[PBEsol] D03 Fe3Co [Fm-3m, no. 225]: current-weighted average electron MFP ⟨ℓ⟩ at 300 K = 23 nm, current spin polarization (majority spin positive) = 75 %